Crystal & System & Theory & Remark & Change in s-orbital occupation in the atomic sphere relative to the same atom in the defect-free structure \\
\hline
amorphous gallium-zinc oxide (5:1 Ga:Zn) & Ga atom (with a share of the trapped electrons; neighbours O at 1.78, 1.96 and 2.01 Å; nearest metal Ga at 2.38 Å; 3.2 Å from the defect) at interstitial H (charge -1; as a hydroxyl; nearest metals Ga at 2.4 Å, Ga at 2.5 Å, Ga at 2.9 Å, Ga at 3.0 Å and Ga at 3.2 Å) & r²SCAN & a learned potential made the glass; metals trap two of the electrons; includes a lasting rearrangement of the glass & 0.09 \\
amorphous indium-gallium oxide (1:2 In:Ga) & In atom (with a share of the trapped electrons; neighbours O at 2.12, 2.14 and 2.16 Å; nearest metal Ga at 2.74 Å; 1.78 Å from the defect) at an O vacancy (charge 0; the missing O was bonded to 2 In and 1 Ga; nearest metals In at 1.8 Å, Ga at 1.8 Å, In at 2.5 Å, Ga at 3.6 Å and Ga at 3.6 Å) & r²SCAN & a learned potential made the glass & 0.14 \\